* Ni$_2$Pt$_2$TiSi$_3$ (P2): LDA (remark: doubtful: it includes the strain energy of another functional's geometry) ΔE$_{mix}$ vs. Cmm2 Ni$_4$TiSi$_3$ and Cmm2 Pt$_4$TiSi$_3$ 17.28 meV per atom